Calculated properties

Compound, Functional, Remark, Em(C_i) along [1-10] [eV], Em(C_i) along [11-1] [eV]
C diffusion along the Σ3 (112)[1-10] symmetric tilt grain boundary in bcc W, r²SCAN, this method missed its lab check, 2.50, 2.72